Calculated properties

crystal & space group & method & computed VBM–CBM gap [eV] \\
\hline
Rh4RuV4 & I4/mmm & r2SCAN & 0.00 \\